First-principles data

## Σ5(310) boundary in a bicrystal of copper
r²SCAN (our DFT code, on a learned potential's structure) results
specific grain boundary resistance: 0.155 fΩ m²

## oxygen on a monolayer of Re on Re on Al(111)
BEEF-vdW (Quantum ESPRESSO) results
adsorption energy ΔE_O at θ = 1/4 ML: -3.52 eV
oxygen adsorption energy for the coverage step from 1/4 to 1/2 ML: -3.55 eV
adsorption energy of oxygen on increasing the coverage from 1/2 to 1 ML: -3.21 eV
Φ(1/4 ML) − Φ(clean): -0.06 eV

## C-doped Cu Σ11(332) GB (interstitial site 1)
PET-MAD (a learned potential) results
mean segregation energy ΔE_seg per point defect: -0.42 eV
specific grain-boundary energy: 0.544 J/m^2
grain boundary excess volume: 0.313 Å

## interface sample 2 of amorphous Ni0.50(Si,Ge)0.50 on Si0.5Ge0.5 with Ge replaced by Sb in layer 3 (site 4, 4-fold coordinated by Si)
a tunnelling model on HSE06 with spin–orbit coupling results
log₁₀(ρc in Ω·cm²): -9.32

## In substituting for Si in plane 2 (site 4, 4 Si neighbors) at the a-Ti0.50Si0.50/Si interface, sample 10
r²SCAN (VASP, relaxed, spin orbit: False) results
segregation energy E_seg from the bulk: -1.11 eV
electron SBH shift: 0.270 eV
ΔV on dopant incorporation: 5.40 Å3

## Ga for Si in plane 3 (site 1, with 4 Si as neighbours) at a contact of amorphous Ti0.50Si0.50 on Si, sample 1
r²SCAN (VASP, relaxed, k points: 4) results
segregation energy E_seg from the bulk: -1.14 eV
electron SBH shift: 0.220 eV
ΔV on dopant incorporation: 0.643 Å3

## Si-site P at the junction of amorphous Ti0.50(Si,Ge)0.50 with Si0.5Ge0.5 (wide sample no. 10, plane 3, site no. 1, local environment: 1 Ge, 3 Si)
HSE06 (VASP, unrelaxed) results
segregation energy E_seg from the bulk: -0.841 eV
electron SBH shift: -0.393 eV

## oxygen on a monolayer of Cd on Au(111) at +10.5% strain
PET-MAD (a learned potential) results
adsorption energy ΔE_O at θ = 1/4 ML: -2.77 eV
oxygen adsorption energy for the coverage step from 1/4 to 1/2 ML: -2.58 eV
adsorption energy of oxygen on increasing the coverage from 1/2 to 1 ML: -0.799 eV
out-of-plane O vibration frequency at 1/4 monolayer: 295 cm-1

## O hopping along Si³⁺-CH2(for O)-Si⁴⁺ at a Si(001)/SiO2 interface, model A (across 12: Si-O-Si 140°)
PET-MAD (a learned potential) results
energy change ΔE of the diffusion jump: 0.00354 eV
migration barrier Em: 3.00 eV

## H3Ge–Cl bond insertion by SiF2
r²SCAN (PySCF) results
precursor complex binding energy: 19.52 kJ/mol
insertion barrier ΔE‡: 29.29 kJ/mol
overall reaction energy: -196.69 kJ/mol

## substitutional Sn on Ge site 4 (2 Ti, 3 Ge and 1 Si neighbors) in the amorphous Ti0.33(Si,Ge)0.67 contact film on Si0.5Ge0.5 (sample 4)
r2SCAN results
ΔV on dopant incorporation: 4.45 Å3
energy retained once the dopant has been removed: 0.0012 eV
magnitude of the volume change remaining once the dopant is removed: 0.074 Å3

## S_Si on the film side of the a-Ti0.50Si0.50/Si contact (sample 13, site 12, coordinated by 7 Ti)
r²SCAN (VASP, relaxed) results
segregation energy E_seg from the bulk: -2.85 eV
electron SBH shift: 0.0617 eV
ΔV on dopant incorporation: 1.26 Å3